Computed values

According to optB86b-vdW, trigonal BSF [P3̄m1, #164] has a barrier to sliding of 0.90 meV/Å² and a barrier to sliding, at the harder gap if there are two of 1.17 meV/Å².
According to r2SCAN, triclinic Nb₁₆Ca₆TlRbO₃₂ [P1, #1] has a density of 5.67 g/cm³, an energy above competing phases of 32 meV/atom, a cohesive energy of 6.53 eV/atom and a states at Fermi level of 0.08 per eV per atom.